DFT results

With PBEsol, we obtain for Ag substituting for Cu in TiNi4Cu [F-43m] (1 in 4) a N(E) within ~0.4 eV of E$_{F}$ of 0.757 states/eV per atom.

With MS1, we obtain for Ca$_{2}$Ag$_{5}$Zn$_{5}$ [Pmmm, no. 47] a N(E) within ~0.4 eV of E$_{F}$ of 0.410 states/eV per atom.

With HSE06+D3(BJ), we obtain for Ta$_{2}$TiPt$_{2}$Se$_{10}$ [Cm, no. 8] a N(E) within ~0.4 eV of E$_{F}$ of 0.224 states/eV per atom.

Calculations on the neutral point defect $\mathrm{V_{Pd}}$ in Y$_{5}$PdCu$_{4}$ [P4/mmm, no. 123] (40-site supercell) with N12 yield a N(E) within ~0.4 eV of E$_{F}$ of 0.774 states/eV per atom.

With optB88-vdW, we obtain for Ca$_{3}$Mg$_{4}$La [P4/mmm, no. 123] a N(E) within ~0.4 eV of E$_{F}$ of 0.901 states/eV per atom.

Calculations on CsMnVCl$_{6}$ [P312, no. 149] with vdW-DF2 yield a N(E) within ~0.4 eV of E$_{F}$ of 0.478 states/eV per atom, an electron spin polarization in an energy window around E$_{F}$ of 100 % and a highest spin moment of any atom of 4.424 μB.

Calculations on Nb$_{5}$AsTe$_{2}$ [Cm, no. 8] (dopants close together) with r2SCAN+SOC yield a N(E) within ~0.4 eV of E$_{F}$ of 0.688 states/eV per atom.

Calculations on a neutral Sc-on-Ir antisite (site 1 of 3) in Sr2ScIr4Ge3 [P-4m2] (30-atom cell) with HSE06 yield a N(E) within ~0.4 eV of E$_{F}$ of 0.373 states/eV per atom.

Calculations on the neutral point defect $\mathrm{V_{Zr}}$ (12-fold site) in Zr$_{3}$B$_{4}$ [Immm, no. 71] (35-site supercell) with rev-vdW-DF2 yield a N(E) within ~0.4 eV of E$_{F}$ of 0.507 states/eV per atom.

With PBEsol, we obtain for the point defect $\mathrm{O_{N}}$ in Hf$_{4}$ZnSnN$_{2}$ [P-6m2, no. 187] (site fraction 1/8) a N(E) within ~0.4 eV of E$_{F}$ of 0.364 states/eV per atom.

With PBEsol, we obtain for the neutral point defect $\mathrm{Te_{Ir}}$ in La$_{7}$Ir$_{2}$Te$_{2}$ [Imm2, no. 44] (33-site supercell) a N(E) within ~0.4 eV of E$_{F}$ of 1.061 states/eV per atom.

With optPBE-vdW, we obtain for Sc3RuCoAl3Ga [P-6] a N(E) within ~0.4 eV of E$_{F}$ of 0.593 states/eV per atom and a formation energy referenced to the P-6 phases of Sc$_{3}$RuCoGa$_{4}$ and Sc$_{3}$RuCoAl$_{4}$ of -35.14 meV/atom.

Calculations on Hf8C2N3 [C2/m] with PBEsol yield a N(E) within ~0.4 eV of E$_{F}$ of 0.434 states/eV per atom.

Calculations on the point defect $\mathrm{Cl_{C}}$ (site 2 of 3) in Ti$_{8}$C$_{5}$ [R-3m, no. 166] (site fraction 1/10) with r2SCAN+SOC yield a N(E) within ~0.4 eV of E$_{F}$ of 0.459 states/eV per atom.

Calculations on TaW$_{2}$ [I4/mmm, no. 139] with PBEsol yield a N(E) within ~0.4 eV of E$_{F}$ of 0.417 states/eV per atom.

Calculations on the point defect $\mathrm{K_{La}}$ in BaLaAl$_{2}$O$_{6}$ [Fm-3m, no. 225] (site fraction 1/4) with optB86b-vdW (remark: doubtful: the average over energy may be far from the value at the Fermi level itself, and can even change the other way) yield a N(E) within ~0.4 eV of E$_{F}$ of 0.708 states/eV per atom.

With r2SCAN+D3(BJ)-ATM, we obtain for a neutral Ti-on-Zn antisite in Ti2Rh9Zn [P4/mmm] (48-atom cell) a N(E) within ~0.4 eV of E$_{F}$ of 0.825 states/eV per atom.

Calculations on the neutral point defect $\mathrm{V_{Ru}}$ in RuAgO$_{4}$ [C2/c, no. 15] (24-site supercell) with PBEsol (remark: doubtful: the average over energy may be far from the value at the Fermi level itself, and can even change the other way) yield a N(E) within ~0.4 eV of E$_{F}$ of 0.571 states/eV per atom.

With r2SCAN, we obtain for the neutral point defect $\mathrm{V_{Zr}}$ in CrTi$_{2}$ZrN$_{4}$ [I4/mmm, no. 139] (32-site supercell) a N(E) within ~0.4 eV of E$_{F}$ of 0.347 states/eV per atom, an electron spin polarization in an energy window around E$_{F}$ of 6.65 % and a highest spin moment of any atom of 2.855 μB.

With r2SCAN, we obtain for FeNiAs [P-62m, no. 189] (remark: not the ground state) a N(E) within ~0.4 eV of E$_{F}$ of 0.604 states/eV per atom, an electron spin polarization in an energy window around E$_{F}$ of -27.23 % and a highest spin moment of any atom of 2.878 μB.

With HSE06, we obtain for Ir$_{13}$AuRh$_{2}$ [Cm, no. 8] (dopants close together) a N(E) within ~0.4 eV of E$_{F}$ of 0.689 states/eV per atom.

Calculations on NbCrN [P4/nmm] with SOGGA yield a N(E) within ~0.4 eV of E$_{F}$ of 0.394 states/eV per atom.

With HISS, we obtain for the point defect $\mathrm{Ga_{Zn}}$ (14-fold site) in Rh$_{3}$NiZn$_{4}$ [P4/mmm, no. 123] (12.5% Ga-doped) a N(E) within ~0.4 eV of E$_{F}$ of 0.286 states/eV per atom.

Calculations on RuCu4Al5 [Cm] with OFR2 yield a N(E) within ~0.4 eV of E$_{F}$ of 0.325 states/eV per atom.

With LDA, we obtain for a neutral Al vacancy (12-fold site) in NiCuAl4 [P-3m1] (24-atom cell) a N(E) within ~0.4 eV of E$_{F}$ of 0.396 states/eV per atom.

Calculations on the point defect $\mathrm{Hf_{Ti}}$ in 1T-titanium(IV) selenide (25% Hf-doped) with rVV10 yield a N(E) within ~0.4 eV of E$_{F}$ of 0.353 states/eV per atom.

Calculations on GeSbTe$_{3}$ [Cm, no. 8] with LDA yield a N(E) within ~0.4 eV of E$_{F}$ of 0.533 states/eV per atom.

With r2SCAN, we obtain for Ta substituting for Nb in Hf2Nb2VC5 [R-3m] (1 in 8) (remark: doubtful: the cells may differ in a second way, such as a distortion that only some of them made, so their differences needn't come from the stated change) a N(E) within ~0.4 eV of E$_{F}$ of 0.267 states/eV per atom.

With r2SCAN, we obtain for Mg4Nb4FeRu3Ni4 [P-43m] a N(E) within ~0.4 eV of E$_{F}$ of 0.727 states/eV per atom and a formation energy referenced to the F-43m phases of MgNbRuNi and MgNbFeNi of 2.824 meV/atom.

With SCAN+rVV10, we obtain for the point defect $\mathrm{Ga_{Al}}$ (next to 8 Al, 4 Co, 1 Cu and 1 Ru) in RuCo$_{3}$CuAl$_{3}$ [P4mm, no. 99] (site fraction 1/12) a N(E) within ~0.4 eV of E$_{F}$ of 0.554 states/eV per atom, an electron spin polarization in an energy window around E$_{F}$ of -36.82 %, a total spin moment m$_{s}$ of the cell of 17.22 μB and a highest spin moment of any atom of 1.917 μB.

Calculations on the point defect $\mathrm{C_{O}}$ in Sc$_{3}$SnO [Pm-3m, no. 221] (site fraction 1/8) with HSE03 yield a N(E) within ~0.4 eV of E$_{F}$ of 0.786 states/eV per atom.

With TM, we obtain for the neutral point defect $\mathrm{Si_{Pd}}$ in CaPd$_{2}$SiP [I4mm, no. 107] (25-site supercell) a N(E) within ~0.4 eV of E$_{F}$ of 0.364 states/eV per atom.